First-principles data

1L CuAlP2Se6 (CuInP2S6 prototype), relaxed from a polar start, dipole pointing up
functional: r2SCAN+rVV10
remark: not checked against measurements; another form is lower than the polar one
out-of-plane distance Δz between the two surface atomic planes: 3.38 Å
out-of-plane polarization P_2D (positive upward): 4.56 pC/m
step in the planar-averaged electrostatic potential, upper vacuum minus lower: 0.515 V

single-layer α-In2Se3-structured AlInS3 with atomic planes S/Al/S/In/S from the bottom up, relaxed from a polar start, fourfold metal below and sixfold above
functional: r2SCAN+rVV10
remark: not checked against measurements; another form is lower than the polar one
out-of-plane distance Δz between the two surface atomic planes: 6.03 Å
Δz of the middle anion above the metals' average: 0.237 Å
out-of-plane polarization P_2D (positive upward): -17.62 pC/m
step in the planar-averaged electrostatic potential, upper vacuum minus lower: -1.991 V